With DFT-PBE, we obtain for Ge₂N₄Si [Pm] (under +2.4% shear between [001] and [010]) (remark: doubtful) a hole mass (harmonic mean over directions) of 1.533 m_e. Calculations on GaNbO₆Pb₂ [P4/mmm] with DFT-PBE yield a calculated smallest direct gap of 1.286 eV.